Measurements on WC (P-6m2) find a bulk modulus of 384 GPa (WC type). Within PBEsol, hexagonal WC [P-6m2] is found to have a K_0 of 409 GPa.
Sc8AsP3S4 [R-3m] was studied in HSE06, where its heat of formation equals -1.9 eV atom⁻¹.
Within vdW-DF-cx, PbGe9 [I-4m2, tetragonal] (remark: doubtful: it includes the strain energy of another functional's geometry) is found to have a heat of formation of 0.1 eV atom⁻¹.
ZrSi4C5 [P3m1, trigonal] was studied in GFN1-xTB (tight binding) (remark: doubtful: the cell is unstable against strain in DFT), where its elastic constant C11 equals 335.7 GPa, its elastic constant C12 equals 111.0 GPa, its elastic constant C13 equals 80.22 GPa, its elastic constant C33 equals 335.8 GPa and its elastic constant C44 equals -31.01 GPa.
rhombohedral silver bismuth selenide [R-3m, rhombohedral] (3 GPa) was studied in r2SCAN, where its calculated minimum direct band gap equals 1.169 eV.
Within N12, MgCuAlTe3 [Cm, monoclinic] (remark: doubtful) is found to have a direction-averaged hole mass m_h (harmonic mean) of 0.322 m0.
Cs2AgRhCl6 [Fm-3m] was studied in r2SCAN, where its lattice constant a equals 10.18 Å, its crystal density equals 4.338 g/cm³ and its avg. NN distance r_NN equals 2.660 Å.
Within HSE03, HfMn2Cu3 [P4/mmm, tetragonal] (remark: doubtful: it relaxed to a cell whose proportions differ from the given one's by over 8%) is found to have a N(E) within ~0.4 eV of E_F of 0.503 states/eV per atom, an electron spin polarization in an energy window around E_F of 8.64 % and a maximum spin magnetic moment on a single atom of 4.484 Bohr magnetons.